The N-Be pair (N_C–Be_Si) in 4H-silicon carbide in P63mc, hexagonal (4H polytype, charge 0, spin 1/2, on the hexagonal site of C and the hexagonal site of Si, about Cs symmetry, nucleus: Si with 4 C at 1.86 to 1.91 Å, 1.86 Å from the atom with the most spin, mean of 2 alike) was studied in r²SCAN on HSE06 geometries (remark: the isotropic part lacks core polarization), where its isotropic ²⁹Si hyperfine coupling a equals 23.4 MHz and its axial ²⁹Si hyperfine coupling b (A∥ = a + 2b) equals -1.15 MHz.
Within HSE06, substitutional Y on the Zr site in zircon (ZrSiO4) (charge +1, spin 1, about C1 symmetry, nucleus: Si with 4 O at 1.60 to 1.66 Å, 3.54 Å from the atom with the most spin) (remark: the isotropic part lacks core polarization) is found to have an isotropic ²⁹Si hyperfine coupling a of 11.7 MHz and an axial ²⁹Si hyperfine coupling b (A∥ = a + 2b) of -0.52 MHz.
The Na-Pt pair (Na_i–Pt_Si) in diamond cubic silicon (charge 0, spin 1/2, about C1 symmetry, nucleus: Si with 4 Si at 2.35 to 2.36 Å, 5.93 Å from the atom with the most spin) was studied in DD-PBE0 on HSE06 geometries (remark: the ground state is unsure; the isotropic part lacks core polarization), where its isotropic ²⁹Si hyperfine coupling a equals -21.2 MHz and its axial ²⁹Si hyperfine coupling b (A∥ = a + 2b) equals -3.70 MHz.
C on Si's site next to Ge on Si's site in β-Si3N4 in P63/m (charge +1, spin 1/2, about C1 symmetry, nucleus: Si with 4 N at 1.73 Å, 1.73 Å from the atom with the most spin) was studied in DD-PBE0 on HSE06 geometries (remark: the isotropic part lacks core polarization), where its isotropic ²⁹Si hyperfine coupling a equals 31.7 MHz and its axial ²⁹Si hyperfine coupling b (A∥ = a + 2b) equals 0.55 MHz.
Within r²SCAN on HSE06 geometries, the C-C pair (C_N–C_N) in sinoite (disilicon dinitride oxide) (charge -1, spin 1/2, about C1 symmetry, nucleus: Si with 1 O at 1.64 Å, 2 N at 1.74 to 1.75 Å and 1 C at 1.76 Å, 4.47 Å from the atom with the most spin) (remark: the isotropic part lacks core polarization) is found to have an isotropic ²⁹Si hyperfine coupling a of -18.0 MHz and an axial ²⁹Si hyperfine coupling b (A∥ = a + 2b) of -3.07 MHz.
Substitutional Mn on the Si site in zinc-blende Si0.5Ge0.5 in F-43m, cubic (an ordered alloy, charge 0, spin 3/2, about C3v symmetry, nucleus: Si with 4 Ge at 2.40 Å, 7.84 Å from the atom with the most spin, mean of 6 alike) was studied in PBEsol on HSE06 geometries (remark: may be spin-contaminated; sensitive to the k-mesh; the isotropic part lacks core polarization), where its isotropic ²⁹Si hyperfine coupling a equals 0.72 MHz and its axial ²⁹Si hyperfine coupling b (A∥ = a + 2b) equals 0.40 MHz.